crystal, case, method, remark, result
S at the Σ5 (210)[001] symmetric tilt grain boundary in fcc Rh, "interstitial, 1.24 solute atoms per nm²", r²SCAN + Landauer transport, this method missed its lab check on pure metals' clean boundaries; may not be converged, specific resistance added to the clean boundary's 0.040 fΩ m²; specific resistance 0.349 fΩ m²; mean electron reflection probability 45.1 %; Landauer conductance per area 1.293 ×10¹⁵ S/m²
interstitial C at the asymmetric 40.5° grain boundary (5 -14 3)/(-5 -13 6) (Σ23) in bcc Mo, "site ranked 2 of 82 from the most stable by a learned potential, 0.66 solute atoms per nm²", PBEsol + Landauer transport, the same calculation in r2SCAN missed its lab check on pure metals' clean boundaries, specific resistance added to the clean boundary's 0.069 fΩ m²; specific resistance 0.960 fΩ m²; mean electron reflection probability (incident from the (5 -14 3) grain) 54.9 %; mean electron reflection probability (incident from the (-5 -13 6) grain) 54.4 %; Landauer conductance per area 0.5694 ×10¹⁵ S/m²
Ti at the (11-23)[1-100] symmetric tilt grain boundary in hcp Ru, "substituting for Ru, 1.21 solute atoms per nm²", r²SCAN + Landauer transport, this method missed its lab check on pure metals' clean boundaries; may not be converged, specific resistance added to the clean boundary's 0.004 fΩ m²; specific resistance 0.653 fΩ m²; mean electron reflection probability 53.2 %; Landauer conductance per area 0.8150 ×10¹⁵ S/m²
S-decorated Σ9 [1-10] (221) symmetrical tilt GB in CsCl-type RuAl (S on Ru sites), solute coverage of 1.25 nm⁻², LAK + Landauer transport, the same calculation in r2SCAN missed its lab check on pure metals' clean boundaries; may not be converged, specific resistance added to the clean boundary's 0.259 fΩ m²; specific resistance 1.16 fΩ m²; mean electron reflection probability 61.5 %; Landauer conductance per area 0.5300 ×10¹⁵ S/m²
interstitial B at the Σ3 (111)[1-10] symmetric tilt grain boundary in CsCl-type NiAl, 1.76 solute atoms per nm², r²SCAN + Landauer transport, this method missed its lab check on pure metals' clean boundaries; may not be converged, specific resistance added to the clean boundary's 0.010 fΩ m²; specific resistance 0.709 fΩ m²; mean electron reflection probability 43.4 %; Landauer conductance per area 0.6115 ×10¹⁵ S/m²
Cu impurity in a Σ3 [1-10](112) symmetric tilt boundary of FCC Ir, "solute in place of Ir, solute density per area 5.52 nm⁻²", PBEsol + Landauer transport, the same calculation in r2SCAN missed its lab check on pure metals' clean boundaries; may not be converged, specific resistance added to the clean boundary's 0.239 fΩ m²; specific resistance 0.802 fΩ m²; mean electron reflection probability 61.7 %; Landauer conductance per area 0.7698 ×10¹⁵ S/m²
Al solute at the Cu Σ5(310)[001] STGB (fcc), "solute in place of Cu, solute density per area 1.24 nm⁻²", PBEsol + Landauer transport, the same calculation in r2SCAN missed its lab check on pure metals' clean boundaries; may not be converged, specific resistance added to the clean boundary's -0.018 fΩ m²; specific resistance 0.133 fΩ m²; mean electron reflection probability 13.2 %; Landauer conductance per area 0.9963 ×10¹⁵ S/m²
Mn on the Al site at the Σ5 (210)[001] symmetric tilt grain boundary of L1_2 Al3Sc, solute coverage of 0.89 nm⁻², LDA + Landauer transport, the same calculation in r2SCAN missed its lab check on pure metals' clean boundaries; what a magnetic solute adds depends strongly on the functional; may not be converged, specific resistance added to the clean boundary's 0.44 fΩ m²; specific resistance 1.92 fΩ m²; mean electron reflection probability 52.6 %; Landauer conductance per area 0.2736 ×10¹⁵ S/m²
Cl substituting for Si at the (113) twin boundary in C54 TiSi2, "1.4 solute atoms per nm², axes named a < b < c", LAK + Landauer transport, the same calculation in r2SCAN missed its lab check on pure metals' clean boundaries; may not be converged, specific resistance added to the clean boundary's 0.39 fΩ m²; specific resistance 2.05 fΩ m²; mean electron reflection probability 55.4 %; Landauer conductance per area 0.2698 ×10¹⁵ S/m²